Calculated properties

Formula & Symmetry & System & Method & Calculated band gap [eV] & measured \\
\hline
GaAlNP & R3m & - & PBEsol & 0.00 & - \\
(001) rocksalt InN surface & - & 4.7 Å thick film & r2SCAN+D4 & 0.00 & bulk InN (P63mc): band gap = 0.7 eV (approximate) \\
NbWMoSi6 & Fmm2 & - & PBEsol & 0.00 & - \\
(100) rutile TiO$_2$ surface & - & 4.6 Å thick film & WC & 3.08 & bulk TiO2 (rutile, P42/mnm): band gap = 3.0 eV (direct) \\